PdTe2 in P-3m1, Co substituting for Pd, 1 in 9 by HISS -> electronic DOS in a window of about ±0.4 eV centered on the Fermi energy 0.327 states/eV per atom
NbWRuCo5 in Pmm2, neutral W-on-Ru antisite, 32-atom cell by DFT-PBEsol -> electronic DOS in a window of about ±0.4 eV centered on the Fermi energy 0.922 states/eV per atom
Ti$_5$Al$_2$C$_3$ MAX phase, Pd at the Al position (Pd$_{Al}$), site fraction 1/8 by optPBE-vdW -> electronic DOS in a window of about ±0.4 eV centered on the Fermi energy 0.449 states/eV per atom
Pt$_2$Cu, (0001) slab, thickness ~13 Å, Pd replacing the outermost Pt atoms by DFT (LDA) -> vacuum work function 5.64 eV
La$_2$Rh$_2$In$_3$ in C2/m, No. 12, Ga at the In position (Ga$_{In}$) (next to 2 In, 6 La and 4 Rh), Ga doping level: 8.33% by DFT (r2SCAN) -> unit-cell parameter a 10.33 Å, unit-cell parameter b 4.455 Å, lattice parameter c 7.680 Å, mean distance between the dopant and its 12 nearest neighbours 3.099 Å, relative change in mean atomic volume -1.161 %
GdRu$_3$B$_2$ in P6/mmm, No. 191, N at the B position (N$_{B}$), site fraction 1/12 by DFT-PBEsol -> electronic DOS in a window of about ±0.4 eV centered on the Fermi energy 0.641 states/eV per atom, spin polarisation near the Fermi level 7.10 %, net spin magnetization integrated over the cell 40.58 μB, largest local magnetic moment (spin contribution) 6.998 μB
MoCu in P4/mmm, No. 123 by DFT-PBEsol -> E$_f$ 0.22 eV per atom
ZrPd$_2$Cu, (100) slab, ~8 Å thick ({110} of the parent tetragonal lattice), outermost Cu replaced by Ag by DFT-PBEsol -> mean NN distance 2.728 Å, separation of the outermost nuclei along the surface normal 6.465 Å, first-neighbor distance from a substitutional site to the film's host atoms 2.866 Å